BaBiAs₂ (space group C2/m), (001) slab by DFT (r2SCAN) → surface energy σ 0.29 J m⁻²